Computed values

Q: What does r²SCAN ΔSCF on r²SCAN+rVV10 geometries give for a surface Zr atom (bonded to 6 O and H; 1.3 Å below the adsorbate-free surface's top heavy atom) beside intact adsorbed HfCp(NMe2)3 on pristine monoclinic ZrO₂(1̄11) (adsorbate coverage of 0.75 per nm²) (remark: its lab check passed, but had no case like this; its calibration, in a metal, may not carry over; less sure, as electrons probably drifted into a level that the hole pulls down; less sure for a transition metal in a compound)?
A: The core-level Zr 3d5/2 binding energy (from the vacuum level of the adsorbate-free surface, calibrated to one measured line) is 186.89 eV.